Simulation summary

Nb2N (P-31m), Cd on N's site, the lowest of the inequivalent sites, rich limits set by the pure elements or spontaneous vacancies, ignoring other compounds by optB86b-vdW on r2SCAN geometries (remark: not checked against measurements) => solution energy (Nb-rich, Cd from bulk Cd) 6.36 eV, solution energy (N-rich, Cd from bulk Cd) 9.51 eV
monoclinic HfO<sub>2</sub>, Ca<sub>Hf</sub>–Ti<sub>Hf</sub> complex, charge -1, spin 1/2, about C1 symmetry, nucleus: Hf with 7 O at 2.04 to 2.21 Å, 2.17 Å from the atom with the most spin by HSE06 (remark: this charge is never the stable one; the isotropic part lacks core polarization) => isotropic ¹⁷⁷Hf hyperfine coupling a -10.6 MHz, axial ¹⁷⁷Hf hyperfine coupling b (A∥ = a + 2b) -0.53 MHz
amorphous InGaZnO<sub>4</sub> with a surface OH density of 6.9 nm⁻², band of the Ga-O stretch of O bonded to Ga and W (one mode per cell) at the reacting site before the step O-H* + O-WF5* → (O)2WF4* + HF (earlier: WF6 binds at O-H and loses F as HF), A<sub>cell</sub> = 1.2 nm² by PBEsol (remark: one small patch, and a learned potential made the glass) => mean length of the stretching bonds 1.895 Å
the reaction SiH3CH3* → SiH2CH3* + H* on Si-terminated tetragonal WSi2(112) precovered with 14.5 Si per nm², 1.24 nm² cell by harmonic transition-state theory on optB88-vdW//rev-vdW-DF2 (remark: the same calculation in rev-vdW-DF2 missed its lab check on clean surfaces' barriers; the surface itself rearranges; the layer rearranges into a lower form than its reference; an adsorbed state may be short-lived; the search may have missed a lower arrangement of the layer) => log10 of the forward rate constant in s⁻¹ (200 °C) 7.5, log10 of the forward rate constant in s⁻¹ (300 °C) 8.1, log10 of the forward rate constant in s⁻¹ (400 °C) 8.6
Ga at a Σ = 7 (321)[-111] symmetric tilt boundary in BCC Mo, one solute per 0.93 nm² of boundary area by PBEsol (remark: only its sign in r2SCAN was checked against measurements) => Rice-Wang change in the work of separation per solute atom (negative if embrittling) (solute at its most stable site on either fracture surface) -0.90 eV
heavily doped SiGe (F-43m) with 1.56% substitution of Ge by Zn ([Zn] = 3.7×10²⁰ cm⁻³), neutral dopants arranged periodically in an ordered alloy, fixed undoped r2SCAN cell, without spin-orbit interaction by LAK on r2SCAN geometries (remark: not checked against measurements) => Fermi level below the valence band edge (undoped host with as many holes in jellium) 0.289 eV
otherwise hydrogen-covered silicon (110) face, band of the rock of SiH3 bonded to Si (2 modes per cell) at the reacting site after the step Si2H6(g) → Si2H5* + H* (at two bonded surface atoms (bare Si and bare Ge)), A<sub>cell</sub> = 1.3 nm² by PBEsol (remark: the product may have lower forms) => harmonic wavenumber (intensity-weighted mean) 476 cm-1
a shorted capacitor of polar (Pca21) Hf0.5Zr0.5O2 (001) between W(110) electrodes, 8 cation planes thick, ordered alloy, bcc W strained to fit the film, abrupt single-domain model, polarization counted from cubic fluorite, with Hf in place of all the outermost cations at its top interface, polarized toward the top interface by TASK on r2SCAN+rVV10 geometries (remark: not checked against measurements) => out-of-plane electric field in the film (negative if it opposes the polarization) 2.8 MV/cm
amorphous SiO<sub>2</sub> bearing 1.4 free OH groups per nm², reaction Si(CF3COO)2* + CF3COOH(g) → Si(CF3COO)3* + H* (on O) at a top Si atom (originally bonded to 4 O), A = 1.45 nm² per surface cell by RPBE//r2SCAN+rVV10 (remark: not checked against measurements; a state may be metastable; another Si also takes a fifth neighbour, which the equation doesn't show; one patch of a glass that a learned potential made; the site is in a strained three-membered ring; the surface is metastable, as it has a lower form) => reaction energy of the ligand's uptake 1.02 eV
GaN, B<sub>Ga</sub>–Mn<sub>Ga</sub> complex, charge +1, spin 3/2, about C1 symmetry, nucleus: N with 1 Mn at 1.88 Å and 3 Ga at 2.00 to 2.01 Å, 1.88 Å from the atom with the most spin by HSE06 => isotropic ¹⁴N hyperfine coupling a -3.98 MHz, axial ¹⁴N hyperfine coupling b (A∥ = a + 2b) -2.57 MHz, quadrupole coupling eQVzz/h of ¹⁴N 1.50 MHz, field-gradient asymmetry η 0.25, net spin on the atom (in its Voronoi cell) -0.107 electrons, net s spin on the atom (in its PAW sphere) -0.006 electrons
a single Mn adatom at a B step (with a triangular microfacet) of Pt(111) by transition-state theory on RPBE with PBEsol's prefactor (remark: the same calculation in r2SCAN+rVV10 missed its lab check on barriers) => rate per path of hopping along the step's foot (25 °C) 8e+07 s⁻¹, rate per path of hopping along the step's foot (100 °C) 6.3e+08 s⁻¹, rate per path of hopping along the step's foot (250 °C) 6.6e+09 s⁻¹, rate per path of hopping along the step's foot (400 °C) 2.4e+10 s⁻¹
TiO<sub>2</sub>:B,Ta (rutile, 1 B_Ti + 1 Ta_Ti in 16 f.u.), minimum-energy configuration among those tried, relaxed to σ = 0, SG P1, ideal rutile axes a ≤ b, one domain, 0 K, constant strain by LDA (remark: the same calculation in r2SCAN+rVV10 missed its lab check; the rutile cell can't hold a distortion that may lower it; the cell is polar, so this may be a frozen ferroelectric's response; undoped rutile TiO2 comes out much too soft) => mean static permittivity 129, static permittivity along a 112, static permittivity along b 116, static permittivity along c 158